Computed values

B3LYP-D4/C-PCM with no outer waters predicts that aqueous [Ru(SO4)2(H2O)4]²⁻ (octahedral, singlet, ligand bound by 2 sulfuryl O; ligand, in any protonation state: sulfate) has a bond length from Ru to the ligand's sulfuryl O of 2.138 Å, a shortest bond length from Ru to water of 2.146 Å and a longest bond length from Ru to water of 2.157 Å.